Calculated properties

a free-standing (101) film of 6 cation layers cut from anatase (I41/amd) TiO2, 2×1 cell, bare, doped with 2 Lu for Ti and 1 O vacancy per 39 Å² cell, dopants in the middle layers; one-shot HSE06 on r2SCAN+rVV10 orbitals and geometries (remark: not checked against measurements; the k-mesh can miss a band edge; 4f levels left out); ionisation energy I measured to the upper of the slab's two vacuum levels: 8.42 eV; E_vac − E_VBM at the surface with the lower E_vac: 7.93 eV
freestanding ZrO2 membrane with (101) faces and 6 cation layers, derived from the tetragonal P42/nmc polymorph, indexed on a 3.6 × 3.6 × 5.2 Å cell, with 2 H2O taken up on each face, doped with 1 La for Zr and 1 interstitial H per 45 Å² cell, dopants in the outermost cation layer; r2SCAN+rVV10 (remark: not checked against measurements; includes a lasting rearrangement of the host; sensitive to the arrangement of H; the k-mesh can miss a band edge); ionization energy of the surface near the dopants: 6.37 eV; IP (far surface): 6.89 eV; electron affinity of the surface near the dopants: 1.77 eV; EA (far face): 2.29 eV; calculated energy gap (counting any surface states): 4.6 eV
7-cation-layer free-standing (0001) slab of hexagonal wurtzite ZnO (P63mc), 2×2 cell, 2 OH⁻ on the positive face and 2 H⁺ on the negative face, 1 Ca substituting Zn per 36 Å² cell, dopants in the outermost cation layer of the positive face; one-shot HSE06 on r2SCAN+rVV10 orbitals and geometries (remark: not checked against measurements; sensitive to the arrangement of H; the k-mesh can miss a band edge); ionization energy at the positive polar face: 5.77 eV; ionization energy of the negative polar surface: 5.77 eV; χ (P⁺ surface): 3.13 eV; EA of the negatively polarized surface: 3.13 eV; calculated energy gap (counting any surface states): 2.6 eV
a free-standing (-111) film of 6 cation layers cut from monoclinic (P21/c) ZrO2, with 2 H2O taken up on each face, doped with 2 N for O and 1 O vacancy per 44 Å² cell, dopants in the second cation layer; r2SCAN+rVV10 (remark: not checked against measurements; sensitive to the arrangement of H; the k-mesh can miss a band edge); ionization energy of the surface near the dopants: 6.45 eV; IP (far surface): 6.22 eV; electron affinity of the surface near the dopants: 3.11 eV; EA (far face): 2.88 eV; calculated energy gap (counting any surface states): 3.3 eV
7-cation-layer free-standing (0001) slab of hexagonal wurtzite AlN (P63mc), 2×2 periodicity with 3 × (OH⁻ on the positive-polarization face + H⁺ on the negative-polarization face), Ga_Al doping of 1 per 33 Å² cell in the middle layers; one-shot HSE06 on r2SCAN+rVV10 orbitals and geometries (remark: not checked against measurements; sensitive to the arrangement of H; the k-mesh can miss a band edge); ionization energy at the positive polar face: 6.02 eV; ionization energy of the negative polar surface: 4.23 eV; χ (P⁺ surface): 2.61 eV; EA of the negatively polarized surface: 0.82 eV; calculated energy gap (counting any surface states): 3.4 eV
a free-standing (111) film of 6 cation layers cut from monoclinic (P21/c) HfO2, bare, doped with 2 Y for Hf and 1 O vacancy per 49 Å² cell, dopants in the second cation layer; one-shot HSE06 on r2SCAN+rVV10 orbitals and geometries (remark: not checked against measurements; the k-mesh can miss a band edge); ionization energy of the surface near the dopants: 7.09 eV; IP (far surface): 7.93 eV; electron affinity of the surface near the dopants: 2.18 eV; EA (far face): 3.01 eV; calculated energy gap (counting any surface states): 4.9 eV
freestanding HfO2 membrane with (-111) faces and 6 cation layers, derived from the monoclinic P21/c polymorph, with 2 H2O taken up on each face, doped with 1 Si for Hf per 44 Å² cell, dopants in the outermost cation layer; r2SCAN+rVV10 (remark: not checked against measurements; includes a lasting rearrangement of the host; sensitive to the arrangement of H; the k-mesh can miss a band edge); ionization energy of the surface near the dopants: 7.39 eV; IP (far surface): 6.51 eV; electron affinity of the surface near the dopants: 2.76 eV; EA (far face): 1.89 eV; calculated energy gap (counting any surface states): 4.6 eV
a free-standing (0001) film of 6 cation layers cut from hexagonal (P-3m1) La2O3, indexed on a 3.9 × 3.9 × 6.1 Å cell, 2×2 cell, bare, doped with 1 Al for La per 53 Å² cell, dopants in the second cation layer; r2SCAN+rVV10 (remark: not checked against measurements; the k-mesh can miss a band edge); ionization energy of the surface near the dopants: 5.71 eV; IP (far surface): 5.10 eV; electron affinity of the surface near the dopants: 1.91 eV; EA (far face): 1.29 eV; calculated energy gap (counting any surface states): 3.8 eV
a free-standing (011) film of 8 cation layers cut from polar orthorhombic (Pca21) Hf0.5Zr0.5O2, polar axis c, Hf and Zr in alternate planes, at -3% biaxial strain, bare; r2SCAN+rVV10 (remark: the same calculation in HSE06 missed its lab check; it may have no barrier to the lower form; only metastable; the k-mesh can miss a band edge); ionisation potential from the bulk valence band maximum at the positively polarised face: 6.52 eV; ionisation potential from the bulk valence band maximum at the negatively polarised face: 7.97 eV
free-standing TiO2(110) thin film (rutile, P42/mnm, 6 cation layers), 2×1 cell, bare faces, 1 tantalum in place of titanium and 1 nitrogen in place of oxygen per 38 Å² cell, dopants in the first cation layer from the surface; r2SCAN+rVV10 (remark: not checked against measurements; the k-mesh can miss a band edge); ionization energy of the surface near the dopants: 7.15 eV; IP (far surface): 7.43 eV; electron affinity of the surface near the dopants: 5.00 eV; EA (far face): 5.28 eV; calculated energy gap (counting any surface states): 2.1 eV
freestanding ZrO2 membrane with (001) faces and 6 cation layers, derived from the monoclinic P21/c polymorph, 2×1 cell, bare faces, 1 aluminum in place of zirconium and 1 fluorine in place of oxygen per 54 Å² cell, dopants in the first cation layer from the surface; one-shot HSE06 on r2SCAN+rVV10 orbitals and geometries (remark: not checked against measurements; the k-mesh can miss a band edge); ionization energy of the surface near the dopants: 9.20 eV; IP (far surface): 8.86 eV; electron affinity of the surface near the dopants: 3.70 eV; EA (far face): 3.35 eV; calculated energy gap (counting any surface states): 5.5 eV
freestanding Hf0.5Zr0.5O2 membrane with (001) faces and 6 cation layers, derived from the monoclinic P21/c polymorph, 2×1 lateral cell, Hf and Zr alternating plane by plane, bare surfaces, 2 La on Hf sites and 1 O vacancy per 53 Å² cell, dopants in the second cation layer in from the face with the lower vacuum level before doping; r2SCAN+rVV10 (remark: not checked against measurements; the doped film is only metastable; the k-mesh can miss a band edge); ionisation energy at the face with the higher vacuum level before doping: 7.92 eV; IE on the side of the slab with the lower vacuum level before doping: 6.61 eV; electron affinity at the face with the higher pre-doping vacuum level: 3.95 eV; EA at the face with the lower vacuum level prior to doping: 2.64 eV; calculated energy gap (counting any surface states): 4.0 eV
a free-standing (100) film of 6 cation layers cut from polar orthorhombic (Pca21) HfO2, polar axis c, 1×2 cell, bare, doped with 1 Nb for Hf and 1 N for O per 51 Å² cell, dopants in the second cation layer; r2SCAN+rVV10 (remark: not checked against measurements; the doped film is only metastable; the k-mesh can miss a band edge); ionization energy of the surface near the dopants: 7.52 eV; IP (far surface): 7.67 eV; electron affinity of the surface near the dopants: 4.09 eV; EA (far face): 4.24 eV; calculated energy gap (counting any surface states): 3.4 eV
free-standing GeO2(110) thin film (rutile, P42/mnm, 4 cation layers), 2×1 supercell of 36 Å², on each face 1 O sites each replaced by 2 Cl; one-shot HSE06 on r2SCAN+rVV10 orbitals and geometries (remark: this method missed its lab check; the k-mesh can miss a band edge); ionisation energy from the bulk band edge (mean of both faces): 9.33 eV
a free-standing (100) film of 6 cation layers cut from polar orthorhombic (Pca21) ZrO2, polar axis c, 1×2 cell, bare, doped with 2 Lu for Zr and 1 O vacancy per 51 Å² cell, dopants in the second cation layer; r2SCAN+rVV10 (remark: not checked against measurements; the doped film is only metastable; the k-mesh can miss a band edge; 4f levels left out); ionization energy of the surface near the dopants: 7.24 eV; IP (far surface): 7.58 eV; electron affinity of the surface near the dopants: 3.45 eV; EA (far face): 3.79 eV; calculated energy gap (counting any surface states): 3.8 eV
freestanding Hf0.5Zr0.5O2 membrane with (001) faces and 6 cation layers, derived from the monoclinic P21/c polymorph, 2×1 lateral cell, Hf and Zr alternating plane by plane, bare surfaces, 2 Nd on Hf sites and 1 O vacancy per 53 Å² cell, dopants in the second cation layer in from the face with the lower vacuum level before doping; one-shot HSE06 on r2SCAN+rVV10 orbitals and geometries (remark: not checked against measurements; the doped film is only metastable; includes a move of the O vacancy to the surface; the k-mesh can miss a band edge; 4f levels left out); ionisation energy at the face with the higher vacuum level before doping: 8.78 eV; IE on the side of the slab with the lower vacuum level before doping: 6.95 eV; electron affinity at the face with the higher pre-doping vacuum level: 3.92 eV; EA at the face with the lower vacuum level prior to doping: 2.09 eV; calculated energy gap (counting any surface states): 4.9 eV
free-standing 8-cation-layer (0001) slab of hexagonal P-3m1 La2O3, indices in the a, b, c = 3.9, 3.9, 6.1 Å setting, adsorbate-free; one-shot HSE06 on r2SCAN+rVV10 orbitals and geometries (remark: this method missed its lab check; the k-mesh can miss a band edge); ionisation energy from the bulk band edge (mean of both faces): 6.40 eV
6-cation-layer free-standing (10-10) slab of hexagonal wurtzite ZnO (P63mc), 2×1 cell, bare, Ga–N codoped (1 Ga for Zn, 1 N for O) per 34 Å² cell, dopants in the middle layers; r2SCAN+rVV10 (remark: not checked against measurements; the k-mesh can miss a band edge); ionisation energy I measured to the upper of the slab's two vacuum levels: 5.92 eV; E_vac − E_VBM at the surface with the lower E_vac: 5.50 eV; electron affinity χ on the side with the higher vacuum level: 4.98 eV; electron affinity of the surface with the lower vacuum level: 4.56 eV; calculated energy gap (counting any surface states): 0.9 eV
freestanding HfO2 membrane with (001) faces and 6 cation layers, derived from the monoclinic P21/c polymorph, (2×1) surface supercell, unpassivated, 1 Al_Hf + 1 F_O per 53 Å², dopants in the subsurface (second) cation layer; r2SCAN+rVV10 (remark: not checked against measurements; the k-mesh can miss a band edge); ionization energy of the surface near the dopants: 7.43 eV; IP (far surface): 7.40 eV; electron affinity of the surface near the dopants: 3.24 eV; EA (far face): 3.22 eV; calculated energy gap (counting any surface states): 4.2 eV
freestanding (001)-oriented Hf0.5Zr0.5O2 thin film 6 cation layers thick, cut from the ferroelectric orthorhombic Pca2_1 phase, c polar axis, Hf and Zr ordered in alternate planes, 1×2 lateral cell, 2 pairs of OH⁻ (positive face) and H⁺ (negative face), 2 Sc at Hf sites plus 1 O vacancy per 53 Å² cell, dopants in the innermost layers; one-shot HSE06 on r2SCAN+rVV10 orbitals and geometries (remark: not checked against measurements; sensitive to the arrangement of H; the k-mesh can miss a band edge); ionization energy at the positive polar face: 7.56 eV; ionization energy of the negative polar surface: 7.86 eV; χ (P⁺ surface): 2.20 eV; EA of the negatively polarized surface: 2.50 eV; calculated energy gap (counting any surface states): 5.4 eV